Relaxed structures from a DFT study of these cases:
- an N vacancy with added H and F near the interface of Si3N4 on Si(001)
- an N vacancy near the interface of Si3N4 on Si(001)

They can include metastable forms and reference structures, such as a clean host or a free molecule. Learned potentials proposed many of the starting structures, and made any amorphous part.

A periodic cell (FH19N71Si163, net moment 1 μB), relaxed in r2SCAN:
254
Lattice="11.5491 0 0 0 11.5491 0 0.5542 0.4135 28.1478" pbc="T T T"
N 6.842 3.526 0.02
N 11.381 5.025 0.083
Si 6.552 8.947 0.063
N 6.542 10.634 0.124
H 0.098 5.983 0.278
N 4.024 3.929 0.463
N 4.149 0.221 0.575
Si 9.703 0.445 0.81
Si 9.91 4.553 0.985
Si 9.704 8.449 0.989
Si 2.467 3.461 1.15
Si 5.628 3.796 1.214
Si 2.544 11.518 1.248
Si 2.811 7.727 1.326
Si 5.639 11.416 1.418
Si 5.203 7.83 1.556
Si 9.964 2.365 2.217
Si 2.122 5.668 2.342
Si 9.762 6.382 2.384
Si 5.882 5.804 2.51
Si 9.624 10.197 2.488
Si 5.99 1.919 2.576
Si 2.164 9.636 2.58
Si 2.266 1.807 2.706
Si 5.715 9.679 2.933
Si 8.036 2.164 3.721
Si 0.186 6.06 3.7
Si 0.203 2.152 3.783
Si 7.869 6.049 3.775
Si 0.1 9.888 3.765
Si 3.964 5.775 3.887
Si 7.823 9.85 3.958
Si 4.146 1.935 4.053
Si 3.84 9.737 4.223
Si 0.195 4.112 5.103
Si 7.937 4.079 5.114
Si 0.176 7.932 5.138
Si 0.174 0.231 5.186
Si 7.9 0.276 5.222
Si 7.859 7.888 5.241
Si 4.054 3.931 5.299
Si 3.956 7.703 5.318
Si 4.012 0.129 5.489
Si 9.844 4.062 6.503
Si 9.822 7.866 6.545
Si 9.823 0.19 6.587
Si 2.074 4.037 6.56
Si 6.03 4.037 6.555
Si 5.939 7.846 6.597
Si 2.03 7.853 6.611
Si 2.022 0.211 6.682
Si 6.02 0.197 6.675
Si 9.834 2.158 7.904
Si 9.839 5.95 7.916
Si 9.83 9.783 7.932
Si 2.056 2.16 7.982
Si 5.994 2.155 7.973
Si 2.074 5.938 7.955
Si 5.987 5.938 7.951
Si 2.084 9.779 7.967
Si 5.988 9.77 7.962
Si 4.028 2.163 9.288
Si 7.934 2.161 9.298
Si 11.705 2.161 9.343
Si 11.73 5.939 9.328
Si 4.032 5.965 9.279
Si 7.92 5.952 9.284
Si 0.186 9.76 9.341
Si 4.038 9.79 9.294
Si 7.911 9.764 9.311
Si 4.043 0.197 10.591
Si 7.923 0.201 10.588
Si 11.74 0.188 10.622
Si 4.027 4.078 10.674
Si 7.912 4.076 10.691
Si 11.741 4.071 10.735
Si 7.926 7.838 10.678
Si 11.755 7.831 10.727
Si 4.048 7.862 10.68
Si 5.986 0.234 11.909
Si 2.13 0.221 11.952
Si 5.956 4.089 12.022
Si 5.993 7.836 12.024
Si 9.825 11.694 11.964
Si 2.139 4.091 12.086
Si 9.819 4.086 12.078
Si 2.147 7.846 12.097
Si 9.822 7.815 12.078
Si 6.068 9.85 13.217
Si 5.917 2.135 13.308
Si 9.835 2.081 13.269
Si 9.845 9.78 13.349
Si 2.115 9.865 13.313
Si 2.172 2.119 13.351
Si 5.944 5.948 13.491
Si 2.176 5.954 13.576
Si 9.823 5.952 13.551
Si 7.887 2.021 14.537
Si 4.139 9.983 14.476
Si 11.755 2.07 14.601
Si 7.915 9.757 14.677
Si 11.757 9.838 14.719
Si 4.059 2.213 14.779
Si 7.844 5.86 14.89
Si 11.77 5.961 14.932
Si 4.113 5.968 15.031
Si 4.165 8.225 15.934
Si 7.928 11.728 15.957
Si 4.136 11.764 15.992
Si 11.744 11.782 16.044
Si 7.897 3.759 16.065
Si 11.773 3.869 16.079
Si 7.794 7.873 16.132
Si 11.865 7.996 16.2
Si 4.048 3.939 16.471
H 9.629 9.794 17.182
Si 9.753 0.711 17.338
Si 9.836 3.189 17.26
Si 9.771 8.297 17.28
Si 2.214 11.786 17.274
Si 2.38 8.642 17.351
Si 6.069 11.693 17.359
Si 5.925 8.531 17.454
Si 6.175 3.247 17.612
Si 1.96 3.411 17.582
N 6.077 10.132 18.176
N 2.111 10.204 18.209
N 6.263 1.557 18.437
N 2.784 7.406 18.532
N 5.668 7.378 18.742
H 6.394 6.668 18.803
F 0.387 1.014 18.878
N 9.791 4.005 18.871
H 11.592 7.192 18.881
H 6.813 10.082 18.893
N 6.651 4.327 18.955
N 1.331 4.473 18.989
Si 4.192 6.829 19.398
N 4.021 5.1 19.451
Si 1.367 7.316 19.515
N 11.057 9.921 19.514
Si 9.775 11.13 19.537
Si 9.785 8.663 19.593
Si 8.225 4.049 19.68
Si 11.313 4.204 19.744
Si 1.195 10.089 19.661
N 8.621 9.952 20.068
H 2.344 0.498 20.238
Si 6.394 1.678 20.192
Si 5.366 4.289 20.182
Si 2.467 4.9 20.255
Si 11.793 1.195 20.459
N 1.633 8.748 20.525
N 7.798 2.607 20.64
N 5.08 2.69 20.699
N 11.873 2.818 20.676
N 1.74 6.342 20.82
N 1.61 11.571 20.797
N 10.302 0.54 20.875
H 3.946 10.19 20.927
N 9.284 7.722 20.991
N 8.382 5.034 21.1
H 6.081 8.647 21.052
N 4.151 7.172 21.188
H 9.687 1.268 21.251
N 10.955 5.058 21.266
N 5.976 0.542 21.497
Si 2.568 7.73 21.52
H 6.498 5.777 21.611
Si 8.308 9.15 21.598
N 5.768 5.078 21.675
Si 9.59 6.129 21.689
N 3.06 4.357 21.81
N 6.583 9.173 21.77
N 3.978 10.383 21.929
Si 8.239 3.594 22.02
Si 11.197 3.523 22.076
Si 4.891 1.788 22.157
Si 4.27 5.694 22.208
Si 5.708 10.558 22.304
N 3.163 1.552 22.38
N 9.737 2.811 22.433
Si 2.703 11.447 22.393
H 11.564 8.734 22.459
Si 2.486 3.102 22.842
H 10.981 11.456 22.838
N 11.286 7.959 23.049
N 2.387 8.084 23.112
N 0.795 3.013 23.21
N 8.941 9.518 23.223
N 9.28 6.395 23.427
N 7.932 3.804 23.741
N 5.426 2.019 23.818
Si 9.799 8.069 23.836
N 8.204 0.935 23.862
Si 9.057 2.423 23.944
N 4.2 5.935 23.913
Si 1.083 7.413 23.923
N 2.081 10.815 23.875
N 10.873 11.476 23.851
N 6.04 10.81 24.013
N 1.34 5.771 24.082
H 4.441 7.917 24.226
Si 9.198 11.057 24.187
N 3.062 3.514 24.377
Si 2.655 9.199 24.36
Si 6.572 0.87 24.455
H 0.585 5.268 24.544
Si 8.368 5.322 24.495
Si 2.81 5.194 24.746
N 4.295 8.801 24.707
Si 11.96 2.731 24.846
Si 0.762 11.525 24.826
N 7.024 6.303 24.892
Si 5.478 5.635 25.02
N 10.254 2.499 25.09
Si 4.451 2.787 25.074
N 1.383 8.399 25.337
Si 5.551 9.753 25.303
N 1.269 1.474 25.545
N 10.081 8.385 25.56
N 5.221 4.132 25.789
N 11.932 4.077 25.898
N 8.782 10.82 25.858
N 9.102 4.881 26.02
N 6.564 1.005 26.194
N 11.878 10.685 26.185
N 3.907 1.718 26.312
Si 10.293 3.719 26.264
N 6.966 8.831 26.289
Si 11.648 9.007 26.287
Si 8.802 9.21 26.365
N 2.796 5.33 26.483
Si 6.748 7.069 26.454
N 4.727 10.573 26.52
N 5.172 6.511 26.57
Si 5.023 0.626 27.007
Si 2.291 1.708 26.953
H 4.047 10.022 27.027
Si 7.991 11.929 27.038
Si 4.425 5.055 27.073
Si 1.401 4.568 27.16
H 10.258 3.252 27.645
Si 8.57 5.079 27.691
N 7.775 6.577 27.693
N 9.037 1.314 27.893
N 2.043 3.176 27.938
Si 11.993 11.051 27.861
H 2.993 8.331 28.04
N 2.03 11.873 28.005
H 7.735 2.972 28.116
H 8.36 7.306 28.09
N 8.832 8.993 28.073
N 11.598 9.212 28.051

A periodic cell (FH19N71Si163, charge -1), relaxed in r2SCAN:
254
Lattice="11.5491 0 0 0 11.5491 0 0.5542 0.4135 28.1478" pbc="T T T"
N 6.843 3.521 0.022
Si 6.55 8.939 0.038
N 11.385 5.014 0.075
N 6.55 10.628 0.12
H 0.088 5.981 0.241
N 4.022 3.921 0.457
N 4.151 0.218 0.57
Si 9.703 0.446 0.793
Si 9.911 4.55 0.973
Si 9.702 8.452 0.977
Si 2.463 3.454 1.136
Si 5.624 3.794 1.208
Si 2.544 11.516 1.238
Si 2.81 7.728 1.326
Si 5.641 11.411 1.407
Si 5.203 7.833 1.548
Si 9.961 2.365 2.21
Si 2.12 5.667 2.339
Si 9.763 6.382 2.375
Si 5.878 5.807 2.504
Si 9.622 10.2 2.48
Si 5.987 1.918 2.571
Si 2.163 9.639 2.579
Si 2.263 1.808 2.7
Si 5.715 9.68 2.928
Si 8.032 2.172 3.719
Si 0.183 6.066 3.698
Si 0.199 2.16 3.779
Si 7.867 6.055 3.77
Si 0.097 9.894 3.763
Si 3.962 5.783 3.886
Si 4.142 1.946 4.049
Si 7.822 9.857 3.955
Si 3.841 9.746 4.221
Si 0.19 4.121 5.106
Si 7.932 4.089 5.116
Si 0.173 7.939 5.14
Si 0.17 0.24 5.184
Si 7.897 0.285 5.22
Si 7.856 7.896 5.241
Si 4.052 3.942 5.302
Si 3.955 7.713 5.321
Si 4.007 0.14 5.486
Si 9.838 4.076 6.51
Si 9.82 0.204 6.588
Si 2.07 4.051 6.565
Si 6.027 4.054 6.564
Si 2.028 7.866 6.615
Si 5.938 7.859 6.603
Si 9.817 7.879 6.55
Si 2.017 0.225 6.681
Si 6.015 0.214 6.674
Si 9.828 2.171 7.911
Si 9.832 5.966 7.929
Si 9.825 9.801 7.936
Si 2.051 2.173 7.986
Si 5.989 2.168 7.98
Si 2.07 5.953 7.964
Si 5.986 5.956 7.967
Si 2.079 9.795 7.97
Si 5.982 9.791 7.964
Si 4.022 2.181 9.296
Si 7.928 2.177 9.311
Si 4.027 5.986 9.294
Si 7.918 5.977 9.311
Si 11.726 5.957 9.339
Si 4.033 9.813 9.299
Si 7.905 9.795 9.314
Si 11.729 9.78 9.347
Si 11.7 2.176 9.35
Si 4.034 0.217 10.603
Si 7.918 0.222 10.612
Si 11.733 0.206 10.634
Si 4.022 4.094 10.685
Si 7.91 4.088 10.71
Si 11.737 4.086 10.745
Si 4.041 7.892 10.693
Si 7.919 7.884 10.693
Si 11.748 7.854 10.736
Si 5.973 0.258 11.928
Si 2.121 0.245 11.969
Si 5.95 4.106 12.038
Si 5.985 7.873 12.043
Si 9.825 11.719 11.989
Si 2.134 4.113 12.1
Si 9.821 4.098 12.096
Si 2.137 7.876 12.111
Si 9.817 7.869 12.092
Si 9.855 2.095 13.307
Si 5.909 2.154 13.335
Si 2.098 9.894 13.339
Si 6.056 9.885 13.253
Si 2.166 2.143 13.37
Si 9.868 9.824 13.399
Si 5.928 5.975 13.493
Si 9.793 5.993 13.53
Si 2.166 5.983 13.582
Si 4.116 9.999 14.511
Si 7.889 2.032 14.552
Si 11.774 2.109 14.662
Si 7.92 9.783 14.701
Si 4.042 2.237 14.81
Si 11.779 9.918 14.804
Si 7.827 5.876 14.889
Si 11.729 6.03 14.889
Si 4.104 5.982 15.042
Si 4.144 0.236 16.02
Si 4.13 8.232 15.958
Si 7.975 11.752 15.989
Si 7.874 3.774 16.072
Si 11.729 3.979 16.05
Si 7.777 7.883 16.137
Si 11.819 0.327 16.195
Si 11.842 8.012 16.209
Si 3.988 3.962 16.502
H 9.612 9.794 17.177
Si 9.829 3.225 17.256
Si 9.752 8.3 17.29
Si 9.796 0.75 17.398
Si 2.343 8.594 17.391
Si 6.096 11.703 17.366
Si 1.861 3.481 17.541
Si 5.904 8.534 17.46
Si 2.3 11.676 17.457
Si 6.149 3.255 17.621
N 6.087 10.137 18.17
N 2.093 10.123 18.266
N 6.27 1.566 18.436
N 2.746 7.35 18.541
F 2.884 0.947 18.741
N 5.636 7.373 18.733
H 6.377 6.682 18.821
H 0.421 0.827 18.922
N 9.777 4.028 18.858
H 11.558 7.147 18.913
H 6.819 10.078 18.892
N 6.642 4.329 18.957
N 1.31 4.518 18.983
Si 4.167 6.804 19.402
N 4.013 5.075 19.453
Si 1.335 7.26 19.549
N 11.057 9.888 19.51
Si 9.79 8.655 19.598
Si 9.802 11.115 19.567
Si 8.218 4.049 19.677
Si 11.313 4.166 19.733
Si 1.196 10.109 19.797
N 8.616 9.938 20.06
Si 6.393 1.669 20.198
Si 5.36 4.273 20.191
Si 2.457 4.871 20.262
Si 11.882 1.082 20.386
N 1.602 8.681 20.536
N 7.797 2.605 20.631
N 11.863 2.753 20.611
N 5.088 2.679 20.705
N 10.296 0.559 20.849
N 1.741 6.302 20.856
H 3.963 10.252 20.875
N 9.29 7.703 20.99
N 1.455 11.42 20.968
H 9.688 1.329 21.122
N 8.38 5.027 21.101
H 6.069 8.609 21.07
N 4.148 7.149 21.185
N 10.956 5.008 21.257
N 5.973 0.521 21.487
Si 2.566 7.71 21.53
H 6.491 5.775 21.608
Si 8.302 9.136 21.59
N 5.769 5.067 21.679
Si 9.606 6.102 21.681
N 3.069 4.327 21.81
N 6.576 9.153 21.769
N 3.959 10.364 21.892
Si 11.204 3.449 22.028
Si 8.241 3.583 22.015
Si 4.86 1.752 22.141
Si 4.263 5.671 22.202
Si 5.676 10.536 22.286
Si 2.62 11.421 22.28
N 3.151 1.525 22.372
N 9.731 2.8 22.43
H 11.576 8.72 22.449
Si 2.486 3.059 22.826
H 10.994 11.475 22.818
N 11.297 7.953 23.051
N 2.402 8.068 23.122
N 0.792 2.985 23.189
N 8.939 9.501 23.22
N 9.291 6.378 23.423
N 7.929 3.79 23.739
N 5.419 2 23.805
Si 9.805 8.057 23.823
N 10.881 11.469 23.834
N 8.202 0.918 23.858
Si 9.056 2.405 23.933
N 4.2 5.915 23.91
Si 1.093 7.406 23.926
N 2.108 10.808 23.874
N 6.031 10.794 24
N 1.343 5.761 24.072
H 4.433 7.897 24.243
Si 9.211 11.048 24.169
Si 2.659 9.21 24.347
Si 6.565 0.853 24.435
N 3.052 3.493 24.37
H 0.573 5.245 24.484
Si 8.373 5.308 24.482
Si 2.806 5.17 24.73
N 4.293 8.784 24.717
Si 11.957 2.71 24.824
Si 0.783 11.502 24.796
N 7.027 6.287 24.885
Si 5.48 5.614 25.007
N 10.249 2.484 25.084
Si 4.446 2.767 25.054
N 1.39 8.387 25.342
Si 5.545 9.746 25.289
N 1.263 1.461 25.54
N 10.084 8.371 25.555
N 5.219 4.111 25.779
N 11.932 4.059 25.883
N 8.791 10.812 25.851
N 9.103 4.87 26.016
N 6.562 0.989 26.182
Si 10.295 3.706 26.249
N 11.879 10.678 26.17
N 3.906 1.707 26.308
N 6.969 8.82 26.287
Si 11.651 9.001 26.273
Si 6.749 7.056 26.442
Si 8.809 9.202 26.352
N 2.796 5.313 26.472
N 4.742 10.557 26.529
N 5.176 6.492 26.564
Si 2.288 1.697 26.935
Si 5.024 0.617 26.995
H 4.027 10.019 26.999
Si 7.992 11.92 27.021
Si 1.399 4.554 27.142
Si 4.424 5.037 27.057
H 10.263 3.256 27.64
Si 8.57 5.072 27.68
N 7.772 6.568 27.69
Si 11.992 11.047 27.84
N 9.029 1.312 27.888
N 2.039 3.166 27.932
H 2.983 8.331 28.044
N 11.597 9.213 28.045
N 2.028 11.867 28
H 7.732 2.966 28.113
H 8.365 7.301 28.071
N 8.832 8.985 28.065

A periodic cell (FH19N71Si163, charge -1), relaxed in r2SCAN:
254
Lattice="11.5491 0 0 0 11.5491 0 0.5542 0.4135 28.1478" pbc="T T T"
N 6.847 3.528 0.024
Si 6.552 8.946 0.044
N 11.388 5.022 0.087
N 6.549 10.634 0.121
H 0.099 5.985 0.265
N 4.026 3.925 0.463
N 4.153 0.223 0.574
Si 9.705 0.45 0.797
Si 9.912 4.558 0.981
Si 9.704 8.457 0.979
Si 2.468 3.456 1.143
Si 5.63 3.797 1.212
Si 2.546 11.518 1.242
Si 2.814 7.728 1.325
Si 5.643 11.415 1.411
Si 5.207 7.835 1.55
Si 9.964 2.369 2.211
Si 2.124 5.668 2.341
Si 9.765 6.388 2.38
Si 5.882 5.808 2.506
Si 9.626 10.203 2.482
Si 5.992 1.919 2.573
Si 2.167 9.638 2.578
Si 2.266 1.808 2.703
Si 5.718 9.681 2.929
Si 8.037 2.169 3.718
Si 0.187 6.066 3.698
Si 0.203 2.158 3.778
Si 7.87 6.054 3.772
Si 0.102 9.892 3.762
Si 3.966 5.78 3.887
Si 4.147 1.942 4.049
Si 7.825 9.855 3.955
Si 3.844 9.742 4.221
Si 0.195 4.117 5.102
Si 7.937 4.084 5.113
Si 0.178 7.938 5.138
Si 0.175 0.238 5.181
Si 7.901 0.281 5.22
Si 7.861 7.893 5.241
Si 4.056 3.937 5.3
Si 3.959 7.71 5.32
Si 4.01 0.136 5.485
Si 9.843 4.069 6.505
Si 9.823 7.873 6.547
Si 9.826 0.199 6.584
Si 2.074 4.044 6.561
Si 6.032 4.045 6.559
Si 2.032 7.862 6.613
Si 5.942 7.854 6.6
Si 2.021 0.22 6.679
Si 6.018 0.207 6.671
Si 9.834 2.164 7.906
Si 9.84 5.957 7.92
Si 9.832 9.796 7.931
Si 2.055 2.166 7.983
Si 5.994 2.16 7.976
Si 2.074 5.946 7.958
Si 5.991 5.947 7.957
Si 2.084 9.79 7.967
Si 5.987 9.784 7.96
Si 4.027 2.171 9.291
Si 7.933 2.168 9.303
Si 11.705 2.168 9.346
Si 11.731 5.946 9.332
Si 4.033 5.974 9.283
Si 7.924 5.965 9.295
Si 0.186 9.771 9.344
Si 4.038 9.802 9.295
Si 7.911 9.789 9.305
Si 4.04 0.206 10.598
Si 7.921 0.214 10.605
Si 11.738 0.197 10.63
Si 4.027 4.085 10.677
Si 7.913 4.08 10.698
Si 11.742 4.077 10.741
Si 11.755 7.841 10.729
Si 4.048 7.875 10.681
Si 7.931 7.871 10.671
Si 5.978 0.249 11.924
Si 2.127 0.231 11.962
Si 5.956 4.096 12.026
Si 6.001 7.854 12.015
Si 9.828 11.71 11.982
Si 2.141 4.1 12.094
Si 9.82 4.092 12.083
Si 9.82 7.849 12.077
Si 2.147 7.852 12.099
Si 6.069 9.859 13.227
Si 5.906 2.149 13.33
Si 9.851 2.093 13.296
Si 2.111 9.87 13.318
Si 2.172 2.13 13.363
Si 9.863 9.803 13.378
Si 5.945 5.968 13.474
Si 9.801 5.979 13.524
Si 2.175 5.964 13.581
Si 7.887 2.028 14.545
Si 4.134 9.969 14.482
Si 11.774 2.097 14.64
Si 7.919 9.765 14.688
Si 4.043 2.22 14.812
Si 11.778 9.871 14.762
Si 7.835 5.865 14.883
Si 11.734 5.995 14.891
Si 4.129 5.972 15.023
Si 4.139 8.215 15.947
Si 4.161 11.746 15.987
Si 7.958 11.738 15.968
Si 11.805 0.279 16.116
Si 7.883 3.766 16.072
Si 11.749 3.944 16.064
Si 7.784 7.872 16.133
Si 11.845 7.985 16.199
Si 4.004 3.973 16.486
H 9.624 9.789 17.166
Si 9.834 3.201 17.259
Si 9.758 8.294 17.288
Si 9.782 0.72 17.356
Si 2.346 8.561 17.38
Si 2.289 11.609 17.365
Si 6.092 11.69 17.359
Si 5.909 8.523 17.454
Si 6.151 3.251 17.615
Si 1.904 3.534 17.562
N 2.096 10.09 18.25
N 6.09 10.125 18.168
H 2.716 1.003 18.418
N 6.258 1.556 18.435
N 2.746 7.339 18.55
N 5.638 7.363 18.731
H 6.374 6.665 18.81
F 0.436 0.972 18.891
N 9.781 4 18.873
H 11.558 7.176 18.933
H 6.825 10.069 18.887
N 6.639 4.322 18.959
N 1.298 4.549 19
Si 4.171 6.803 19.405
N 4.007 5.075 19.465
N 11.06 9.905 19.517
Si 9.797 11.128 19.549
Si 1.338 7.272 19.563
Si 9.796 8.668 19.598
Si 8.216 4.043 19.68
Si 11.309 4.182 19.752
Si 1.204 10.114 19.776
N 8.62 9.951 20.063
Si 6.385 1.668 20.198
Si 5.356 4.271 20.192
Si 2.451 4.887 20.28
Si 11.875 1.134 20.49
N 1.616 8.702 20.544
N 7.788 2.605 20.643
N 5.074 2.675 20.7
N 11.89 2.796 20.67
N 10.29 0.588 20.834
N 1.742 6.321 20.877
H 3.961 10.24 20.882
N 1.475 11.456 20.938
N 9.286 7.718 20.991
H 9.665 1.338 21.122
N 8.374 5.033 21.099
H 6.068 8.615 21.076
N 4.155 7.155 21.191
N 10.947 5.039 21.268
N 5.967 0.528 21.494
Si 2.576 7.725 21.538
H 6.492 5.765 21.609
Si 8.302 9.149 21.59
N 5.767 5.061 21.683
Si 9.591 6.119 21.683
N 3.066 4.336 21.824
N 6.576 9.164 21.77
N 3.957 10.371 21.896
Si 8.233 3.594 22.021
Si 4.858 1.761 22.148
Si 11.202 3.498 22.065
Si 4.266 5.676 22.21
Si 5.676 10.544 22.292
Si 2.623 11.431 22.282
N 3.146 1.536 22.384
N 9.731 2.821 22.438
H 11.578 8.718 22.441
Si 2.482 3.073 22.842
H 10.996 11.46 22.825
N 11.298 7.962 23.055
N 2.405 8.074 23.13
N 0.789 3.008 23.217
N 8.94 9.515 23.219
N 9.281 6.394 23.424
N 7.925 3.802 23.746
N 5.419 2.011 23.81
Si 9.805 8.069 23.824
N 10.879 11.48 23.839
N 8.201 0.931 23.859
Si 9.054 2.419 23.94
N 4.2 5.924 23.917
Si 1.094 7.414 23.931
N 2.1 10.815 23.868
N 6.031 10.804 24.004
N 1.34 5.769 24.089
H 4.433 7.907 24.246
Si 9.208 11.059 24.172
Si 6.566 0.863 24.439
N 3.055 3.504 24.382
Si 2.658 9.219 24.352
H 0.576 5.261 24.522
Si 8.37 5.321 24.488
Si 2.807 5.181 24.741
N 4.293 8.795 24.72
Si 11.953 2.72 24.845
Si 0.782 11.512 24.801
N 7.024 6.299 24.891
Si 5.48 5.624 25.016
N 10.244 2.493 25.095
Si 4.448 2.777 25.063
N 1.39 8.398 25.345
Si 5.547 9.755 25.294
N 1.264 1.468 25.548
N 10.083 8.381 25.556
N 5.222 4.121 25.788
N 11.928 4.066 25.902
N 8.789 10.82 25.852
N 9.103 4.885 26.019
N 6.564 0.998 26.185
N 11.88 10.687 26.173
N 3.908 1.715 26.314
Si 10.288 3.717 26.26
N 6.969 8.829 26.29
Si 11.651 9.009 26.277
Si 6.748 7.066 26.449
Si 8.808 9.211 26.355
N 2.797 5.321 26.483
N 4.741 10.567 26.53
N 5.175 6.501 26.572
Si 2.291 1.703 26.943
Si 5.026 0.624 27
H 4.032 10.026 27.007
Si 7.993 11.928 27.025
Si 4.425 5.045 27.067
Si 1.401 4.562 27.156
H 10.244 3.262 27.647
Si 8.572 5.083 27.686
N 7.772 6.578 27.695
Si 11.993 11.054 27.844
N 9.031 1.316 27.892
N 2.043 3.171 27.939
H 2.99 8.331 28.042
N 11.598 9.22 28.047
N 2.031 11.872 28.004
H 7.739 2.974 28.114
H 8.365 7.31 28.077
N 8.834 8.993 28.067
